Task: estimate the r²SCAN+rVV10 result for the reaction H* + H* → H2(g) (recombinative desorption; both atoms leave one Si atom) with both atoms from the first of two neighbouring top atoms that aren't dimerised (SiH-H and SiH-H) on biaxially strained H-covered Si(001)-(2×1), ε = +1.5% (slab model with a 2.44 nm² lateral cell) (remark: this method missed its lab check on barriers).
Answer: activation energy barrier (Ea) 1.97 eV and backward barrier from the adsorbed products 0.05 eV